Computed values

Within DFT (r2SCAN), an Al vacancy near the interface of SiO2 on the polar faces of Al0.25Ga0.75N (3.1 Å into the Al0.25Ga0.75N from interface 1, the metal face, (0001), of Al0.25Ga0.75N against SiO2, at a site bonded to 4 N) (remark: one site in one model; the same calculation in HSE06 missed its lab check) is found to have a 0/-1 CTL relative to the Al0.25Ga0.75N VBM of 0.79 eV.
Within HISS, a gallium vacancy near the interface of Si3N4 with the two polar faces of Al0.25Ga0.75N (interface 1, metal-polar (0001) surface of Al0.25Ga0.75N adjoining Si3N4: site 0.7 Å within Al0.25Ga0.75N, bonded to 4 N) (remark: one site in one model; a metastable level in HSE06; includes a wider rearrangement of the stack; the same calculation in HSE06 missed its lab check) is found to have a +2/+1 CTL relative to the Al0.25Ga0.75N VBM of 1.23 eV and a +1/0 CTL relative to the Al0.25Ga0.75N VBM of 2.65 eV.